Formula, System, Functional, Remark, Result
Al2O3/Al0.25Ga0.75N(0001) with N_O near the interface, "a-Al2O3/Al0.25Ga0.75N(0001) Ga-face, interface 1, 4.7 Å into the a-Al2O3, site bonded to 3 Al", HSE06, one site in one model; this method missed its lab check; includes rebonding, "vertical trap level above E_V of Al0.25Ga0.75N, charge state 0 → -1 2.95 eV; E_relax after vertical transition (0 → -1) 1.62 eV; ΔQ = (Σ m_i ΔR_i²)^½ between charge states 0 and -1 3.6 amu^½ Å"
H interstitial at Si3N4/polar Al0.25Ga0.75N interfaces, "Si3N4 side of interface 2 between N-polar Al0.25Ga0.75N(000-1) and amorphous Si3N4, depth 0.1 Å, coordinated by 1 N in the +1 charge state and 1 Si in the -1 state", HSE06, "one site in one model; a metastable level; the H stays a proton, with its electrons on the stack's own atoms; this method missed its lab check; includes rebonding", "vertical trap level above E_V of Al0.25Ga0.75N, charge state -1 → 0 0.95 eV; E_relax after vertical transition (-1 → 0) 1.72 eV; ΔQ = (Σ m_i ΔR_i²)^½ between charge states 0 and -1 3.2 amu^½ Å"